| Crystal | Space group | System | Theory | Specific surface energy [J/m2] |
|---|---|---|---|---|
| Sc2O3 | R-3c | (10-11) surface, ending in O over Sc | r2SCAN meta-GGA | 1.95 |
| (112) PdKPS4 surface | P4_2/mnm | S termination above a half layer of P and 2 S | r²SCAN+rVV10 | 0.40 |
| PtSnS | Pca21 | (120) surface, ending in Pt over Sn2S2 | r2SCAN meta-GGA | 1.31 |
| ZnWN2 | P63mc | (10-10) surface, ending in ZnWN2 over ZnWN2 | r2SCAN meta-GGA | 2.60 |
| (100) CdSbS2Br surface | C2/m | Sb termination above S | r2SCAN meta-GGA | 0.25 |
| (11-20) delafossite CuLaO2 surface | R-3m | CuLaO2 termination above CuLaO2 | r2SCAN meta-GGA | 0.84 |
| (001) Cu4TlS3 surface | P4/mmm | a half layer of Tl termination above S | r2SCAN meta-GGA | 0.21 |
| (001) CoSr2SbO6 surface | C2/m | a half layer of Co termination above O | r²SCAN+U | 1.29 |
| (110) Al2TeSe2 surface | I4_1md | a half layer of Se termination above Al | r²SCAN+rVV10 | 0.55 |
| (110) Ge4Se3S surface | Pmn2_1 | GeS termination above GeSe | r2SCAN meta-GGA | 0.13 |
| (100) BaTe surface | Pm-3m | a half layer of Te termination above Ba | r²SCAN+rVV10 | 0.69 |
| Sc3Sb2Se | Immm | (011) surface, ending in half a plane of Se over Sc | r2SCAN meta-GGA | 0.85 |
| (101) Ga3Co4Ta surface | I4/mmm | a half layer of Ga termination above Co, Ga, Co and Ta | r2SCAN meta-GGA | 2.17 |
| (111) Nb2C surface | Pbcn | Nb termination above Nb, Nb and 2 C | r2SCAN meta-GGA | 2.75 |
| (100) Ge3Se4 surface | C2/m | a half layer of Ge termination above 2 Se | r2SCAN meta-GGA | 0.12 |
| (001) Cu3Ti surface | Pmmn | 2 Cu termination above Cu | r2SCAN meta-GGA | 1.93 |
| (0001) low-temperature phase BiMn surface | P6_3/mmc | a half layer of Bi termination above Mn | r2SCAN meta-GGA | 0.80 |
| MgV4O10 | P-1 | (001) surface, ending in O over V | r²SCAN+U | 0.98 |
| (001) Mn2ScBC surface | Cmcm | a half layer of ScB termination above Mn | r2SCAN meta-GGA | 2.80 |
| (001) Ru2SmB2 surface | Fddd | Ru termination above SmB2 | r2SCAN meta-GGA | 2.18 |
| (10-1) In2BiLaSe4 surface | P2/m | a half layer of BiIn termination above Se | r²SCAN+rVV10 | 0.37 |
| (010) Sc6Te2Se surface | C2/m | Sc6Te2Se termination above Sc6Te2Se | r2SCAN meta-GGA | 1.18 |
| DyMoO4Cl | C2/m | (001) surface, ending in Cl over Dy, 2 O, O and Mo | r2SCAN meta-GGA | 0.48 |
| PdAgAu2 | P4/mmm | (111) surface, ending in PdAgAu2 over PdAgAu2 | r2SCAN meta-GGA | 1.05 |
| ZnMn2F6 | P42/mnm | (110) surface, ending in 3 F over Zn2Mn4F6 | r²SCAN+U | 0.57 |
| (110) β-PtO2 surface | Pnnm | O termination above O and 2 Pt | r2SCAN meta-GGA | 1.48 |
| LaNi2Si | R-3m | (10-11) surface, ending in half a plane of Si over Ni | r2SCAN meta-GGA | 1.65 |
| (001) C13H14Cl2N2Pb surface | P2_1/m | Cl termination above 2 H | r²SCAN+rVV10 | 0.14 |
| (110) AlK2F5 surface | P4/mmm | a half layer of K termination above F | r2SCAN meta-GGA | 0.41 |
| Cs2PSe5 | P-1 | (100) surface, ending in Se over Cs | r²SCAN+rVV10 | 0.24 |
| (001) WCdSr2O6 surface | P2_1/c | a half layer of Sr termination above O | r2SCAN meta-GGA | 1.27 |
| (10-11) Bi3Sr5 surface | P6_3/mcm | a half layer of Sr termination above Bi | r²SCAN+rVV10 | 0.69 |